Within DFT-LDA, tetragonal P42/nmc HfO2 (clamped to the polar phase's (101) plane at -1% biaxial strain, in its own lowest orientation) (remark: the same calculation in r2SCAN+rVV10 missed its lab check; functionals disagree widely) is found to have a mean strain-clamped static permittivity, electronic plus ionic of 47.3, a static ε^S_33 in the film frame, fourfold axis at ~45° to the film normal of 44.2, a lowest principal low-frequency permittivity at constant strain, electronic plus ionic of 18.0, an intermediate principal static κ at fixed strain of 57.3 and a largest principal static dielectric constant at fixed strain of 66.7.
CH2CHCH2 overlayer on Mo(321) (1.11 nm² cell) was studied in rev-vdW-DF2, where its mean energy of formation per adsorbate from CH4(g) and H2(g) at 0.9 per nm² equals 1.03 eV, its mean energy of formation per adsorbate from CH4(g) and H2(g) at 1.8 per nm² equals 1.04 eV, its mean energy of formation per adsorbate from CH4(g) and H2(g) at 2.7 per nm² equals 1.12 eV, its mean energy of formation per adsorbate from CH4(g) and H2(g) at 3.6 per nm² equals 1.23 eV, its mean energy of formation per adsorbate from CH4(g) and H2(g) at 4.5 per nm² equals 1.68 eV and its mean energy of formation per adsorbate from CH4(g) and H2(g) at 5.4 per nm² equals 2.01 eV.
Within HSE06-D3(BJ)//r2SCAN+rVV10, the etch step (*Si)2(*SiBr)SiBr + HBr(g) → (*Si)(*SiBr)SiBr2 + *SiH (HBr breaking the Si-Si back bond) on Si(100)-(2×1) slab fully Br-capped at the dimers, one Br per dimer atom (1.18 nm² cell) (remark: r2SCAN+rVV10 missed its lab check on barriers; a higher saddle may lie on the way; other bonds change too; the product probably lies well above its usual form) is found to have a reverse barrier of 1.01 eV.
Within DFT (r2SCAN), interstitially incorporated Li in amorphous ZrSiO4 (charge +1, Fermi level at mid-gap, mean over cells' lowest sites) (remark: not checked against measurements; a learned potential made the glass) is found to have a solution energy relative to bulk Li of -3.00 eV and a solution energy with a gas-phase Li atom as reference of -4.58 eV.
Within rev-vdW-DF2 + harmonic transition-state theory, O ingress at the Si-terminated (111) face of TiSi2 (C54) (axes a < b < c, the most weakly bound atom of an adsorbed layer of 10.3 O atoms/nm² (7 per cell), with the others left on the surface, from its most stable site on the surface to that up to 2.15 Å deep) (remark: not checked against measurements; the clean surface is partly reconstructed; metastable, as a structure with one of the layer's atoms under the surface lies lower) is found to have a decadic logarithm of the 200 °C rate coefficient in s⁻¹ of -16.2, a decadic logarithm of the 300 °C rate coefficient in s⁻¹ of -11.2 and a decadic logarithm of the 400 °C rate coefficient in s⁻¹ of -7.6.
gaseous Zn(CH2SiMe3) (name: (trimethylsilylmethyl)zinc) was studied in ωB97M-V//ωB97X-D3(BJ) (remark: not checked against measurements), where its adiabatic ionization energy equals 6.90 eV.
Within scalar-relativistic r2SCAN, a free pair of neutral cadmium and iodine atoms (lowest electronic state found, spin-unrestricted) is found to have a ⟨S²⟩(R = 0.8 Å) of 3.76, a ⟨S²⟩(R = 0.9 Å) of 0.76, a ⟨S²⟩(R = 1 Å) of 0.75, a ⟨S²⟩(R = 1.1 Å) of 0.75, a ⟨S²⟩(R = 1.2 Å) of 0.75 and a ⟨S²⟩(R = 1.3 Å) of 0.75.
Ru_3/SiO2(101) (α-cristobalite, 4.9 Si-CH3 nm⁻²) (lowest form found, unreacted with the surface) was studied in r2SCAN+rVV10 (remark: this method missed its lab check; rests on an intact structure that is metastable against reacting with the surface), where its energy per atom to break the cluster up completely into isolated adatoms on the surface equals 1.79 eV, its energy per atom relative to the bulk metal equals 4.08 eV and its binding energy per atom relative to free atoms (positive = bound) equals 2.59 eV.
Within r2SCAN ΔSCF on r2SCAN+rVV10 geometries, an O atom (in C9H17N2O3Zr; bonded to O and C; one of 2 alike) of the adsorbed product of the step O-Zr(C5H5)(NMe2)2* + O3 → O-Zr(NMe2)2(C5H5O3)* (earlier: ZrCp(NMe2)3 binds at O-H and loses NMe2 as HNMe2) on (-111)-oriented monoclinic ZrO2 after surface hydroxylation (4.5 × 10¹⁴ OH/cm² in bridging sites) (coverage 0.75 per nm²) (remark: not checked against measurements; the product may have lower forms) is found to have an initial-state component of the O 1s binding-energy shift with respect to O bonded to one other O in the free O3 molecule of -1.64 eV.
gaseous (CH2SiH3)2 (name: 1,4-disilabutane) was studied in ωB97M-V without VV10//ωB97X-D3(BJ), where its electric dipole moment equals 0.00 D and its average static electronic dipole polarizability equals 12.4 Å3.
Within DFT (r2SCAN), cubic CoAl (space group Pm-3m, cubic) (in tension along [111], other stresses relaxed) (remark: run without spin, though a magnetic state lies lower at the highest stress) is found to have a volumetric strain at a tensile strain of 30% of 16.6 % and a volumetric strain at a tensile strain of 32.5% of 17.7 %.
Within r2SCAN+rVV10, t-phase HfO2 (P42/nmc) with 6.25% In (cation-site basis) and 1.56% compensating O vacancies (O-site basis) (stress-free, one quasi-random Hf30In2O63 cell) (remark: not checked against measurements; the tetragonal cell is distorted, and is tetragonal only on average) is found to have a Hill-averaged bulk modulus of 197 GPa and a shear modulus (Voigt–Reuss–Hill average) of 75 GPa.
Within r2SCAN+rVV10, t-phase ZrO2 (P42/nmc) with 6.25% Sc (cation-site basis) and 1.56% compensating O vacancies (O-site basis) (clamped to the polar phase's (001) plane at -2% biaxial strain, in its own lowest orientation, one quasi-random Zr30Sc2O63 cell) is found to have a unit-cell volume per cation site of 32.68 Å3 and a mean in-plane stress (tensile positive) of -7.0 GPa.
Within scalar-relativistic PBE0, an isolated pair of neutral Se and Pd atoms (lowest electronic state found, relative to the separate atoms) (remark: not checked against measurements; the basis may hold a barely bound electron too tightly) is found to have an interaction energy ΔE_int at 0.35 Å of 6426.5 eV.
Within DFT (r2SCAN), P substituting for Co at the coincidence interface of Si-terminated CoSi2(111) with Ru(0001) (one solute atom per 0.86 nm², matched at 7:13 surface cells, rotated by 5.2°, Ru strained by 2% and 2%) (remark: not checked against measurements; an idealized interface, with no sites tried inside the Ru; the conductor would break within itself first) is found to have a free-surface segregation energy from a substitutional site in bulk CoSi2 (negative if bound) (solute on the Ru fracture surface) of -1.87 eV.
Within DD-PBE0, H interstitial in amorphous In-Ga-Zn-O (In:Ga:Zn = 1:2:1) (Fermi level at the conduction band minimum, against ½H2) (remark: a learned potential made the glass; not checked against measurements; some of its traps are shallow in r2SCAN, and may ionise in a larger cell) is found to have a site-to-site standard deviation of the formation energy in charge state -1 of 0.39 eV.
the gas-phase protolysis SiH(CH3)3 + HI → SiI(CH3)3 + H2 was studied in transition-state theory with Eckart tunneling on ωB97M-V//ωB97X-D3(BJ) (remark: this method missed its lab check on rates), where its log₁₀ reaction probability per collision (100 °C, high-pressure limit) equals -20.8, its log₁₀ reaction probability per collision (200 °C, high-pressure limit) equals -17.2, its log₁₀ reaction probability per collision (300 °C, high-pressure limit) equals -14.8 and its log₁₀ reaction probability per collision (400 °C, high-pressure limit) equals -13.1.
Within harmonic transition-state theory on optB88-vdW//rev-vdW-DF2, the reaction Al(CH3CH(CH2)CH3)3* → Al(CH3CH(CH2)CH3)2* + CH3CH(CH2)CH3* on Al/Ni-terminated NiAl(110) precovered with 3.0 (Cp) per nm² (1.64 nm² cell) (remark: the same calculation in rev-vdW-DF2 missed its lab check on clean surfaces' barriers; the barrier may be too high, as the path starts above the reactants' lowest state; the saddle has no imaginary mode on a rigid slab; may be too fast, as any rise to the separated fragments isn't counted) is found to have a log10 of the probability of reaction per impinging gas molecule at 300 °C, provided the layer does not block it of -11.4.
the gas-phase dissociative electron attachment e⁻ + Ru(CO)4(SMe2) → Ru(CO)4⁻ + Me2S was studied in ωB97M-V//ωB97X-D3(BJ) (remark: not checked against measurements), where its thermochemical onset at 0 K equals -0.63 eV.
a free pair of neutral helium and bromine atoms (lowest electronic state found, head-on collision, by centre-of-mass energy) was studied in scalar-relativistic ωB97M-V (remark: not checked against measurements), where its closest-approach distance at 1000 eV equals 0.2371 Å and its closest-approach distance at 3000 eV equals 0.1356 Å.
Within PBE0-D3(BJ), the gas-phase reaction AlH3(PMe3) → AlH3 + PMe3 is found to have an Al-L bond length in the reactant (L = leaving ligand, bound through P) of 2.445 Å, a summed Wiberg-Mayer bond order to the departing ligand of 0.65, a relaxed bond stiffness (inverse compliance) of the bond being cleaved of 92 N/m, an atoms-in-molecules (AIM) charge on the leaving ligand in the reactant of 0.04 e and a vertical electronic dissociation energy (unrelaxed fragments) of 154 kJ/mol.
Within TASK, a near-interface Si dangling bond backed by three C, SiO2 on 4H-SiC(11-20) (0.8 Å into the 4H-SiC from interface 2) (remark: one site in one model; the same calculation in HSE06 failed its lab check) is found to have a Fermi level above the 4H-SiC VBM at which charge states +1 and 0 have equal formation energy of 1.42 eV and a Fermi level above the 4H-SiC VBM at which charge states 0 and -1 have equal formation energy of 2.84 eV.
tetragonal Ta3Be2 (space group P4/mbm, tetragonal) was studied in TASK (remark: not checked against measurements), where its Sharvin conductance per unit area through the (001) plane equals 0.966 ×10¹⁵ S/m², its Sharvin conductance per unit area through the (100) plane equals 0.689 ×10¹⁵ S/m², its Sharvin conductance per unit area through the (110) plane equals 0.659 ×10¹⁵ S/m², its Sharvin conductance per unit area through the (101) plane equals 0.926 ×10¹⁵ S/m², its Sharvin conductance per unit area through the (111) plane equals 0.888 ×10¹⁵ S/m² and its ballistic conductance per area, mean over all planes equals 0.788 ×10¹⁵ S/m².
Within r2SCAN on HSE06 geometries, substitutional Cr on the Ga site in β-Ga2O3 (space group C2/m, monoclinic) (charge +2, spin 1/2, on the Ga site with 4 O at a mean 1.84 Å, about Cs symmetry, nucleus: Cr with 4 O at 1.67 to 1.71 Å, part of the defect and with the most spin) is found to have an integrated spin magnetization in the atom's Voronoi volume of 0.982 electrons.
Antisite disorder in CoSi (space group P213) (long-range order parameter 0.50, where 1 is ordered and 0 random, begun with parallel moments, atoms at rest, averaged over directions, two spin channels in parallel) was studied in r2SCAN + Kubo-Greenwood on PBEsol geometries (remark: not checked against measurements; spin mixing could raise it; the true value may be far higher, owing to localization; the lattice partly rebuilt itself on relaxing; a cell changed shape, which a film might not allow; not fully relaxed; this functional tends to overestimate metals' moments), where its ρ_0 equals 329 μΩ cm.
the reaction SiClCH3* → SiCH3* + Cl* on Ru(0001) was studied in harmonic transition-state theory on rev-vdW-DF2 (remark: this method missed its lab check on barriers), where its log₁₀ of the forward rate constant k_f (s⁻¹) at 200 °C equals 12.1, its log₁₀ of the forward rate constant k_f (s⁻¹) at 300 °C equals 12.1, its log₁₀ of the forward rate constant k_f (s⁻¹) at 400 °C equals 12.2 and its common logarithm of the rate constant of the back reaction in s⁻¹ per site, at 300 °C and unit coverages equals 5.4.
Within RPBE-D3//r2SCAN+rVV10, Ge(100)-(2×1) with one OH and one H on each dimer (OH all on the same side of the row) and adsorbed SiH4 (coverage 0.78 per nm², intact) (remark: not checked against measurements) is found to have an adsorption energy E_ads (negative = exothermic) of -0.26 eV.
Within transition-state theory on ωB97M(2)//PBE0-D3(BJ), the gas-phase reaction GaMe2(iBu) → GaHMe2 + Me2C=CH2 (remark: not checked against measurements) is found to have a log10 of the high-pressure-limit unimolecular rate constant k∞ in s⁻¹ at 200 °C of -2.3, a log10 of the high-pressure-limit unimolecular rate constant k∞ in s⁻¹ at 300 °C of 0.3 and a log10 of the high-pressure-limit unimolecular rate constant k∞ in s⁻¹ at 400 °C of 2.2.
the reaction Rh(acac)* + H* → Rh* + Hacac* on Si-terminated MnP-type RhSi(011) (axes b < a < c) (Hacac: acetylacetone (enol), acac: acetylacetonate) was studied in optB88-vdW//rev-vdW-DF2 (remark: the same calculation in rev-vdW-DF2 missed its lab check; the saddle is only one stage's, and another may be higher; the barrier may be far too high, as the path may not begin at the reactant's lowest pose; DFT didn't follow the whole path), where its activation barrier from reactants adsorbed at infinite separation equals 1.90 eV.
Within r2SCAN with a full core hole, the mean spectrum of 32 random O atoms in a-InGaZnO4 (low density, 4.75 g/cc) (defect-free, 1 eV broadening, energy scale calibrated to ZnO's measured peak) (remark: not checked against measurements; a learned potential made the glass) is found to have an O K-edge peak absorption cross section (single peak) of 0.93 Mb.
Within ωB97M-V/SMD//B3LYP-D4, the aqueous cleavage of the Ti-N bond of Ti(OH)3-NHTi(OH)3 (a cluster model of the oxidised surface of a nitride of Ti) by oxalic acid (3 further explicit waters, etchant at 1 mol/L, a path on which the metal first binds the new group) (remark: this method missed its lab check; includes the metal's uptake of water; the metal may hold too few waters; forms with a further bridge, which can be much lower, were left out) is found to have an E_el(reactant complex) − E_el(separated reactants) of -62.5 kJ/mol, a TS1 electronic energy relative to infinitely separated reactants (Ti-O bond forming, H transferring) of -67.6 kJ/mol, a ΔE_el(INT1, bond intact, new non-aqua ligand on the metal) vs. separated reactants of -105.7 kJ/mol, an electronic energy at the second saddle point (forming Ti···O bond) with the separated reactants taken as zero of -89.2 kJ/mol, an electronic energy of the second intermediate (bond intact, new non-water ligand on the metal) relative to separated reactants of -168.9 kJ/mol and a product complex (PC) electronic energy relative to infinitely separated reactants of -205.5 kJ/mol.
Within DFT (PBEsol), wurtzite-type AlN containing Si at 18.8% of cation sites and charge-balancing cation vacancies at 6.25% of cation sites (stress-free, one quasi-random Al36Si9N48 cell, single domain) (remark: not checked against measurements) is found to have a C11 of 351 GPa, a C12 of 123 GPa, a C13 of 97 GPa, a C33 of 321 GPa and a C44 of 104 GPa.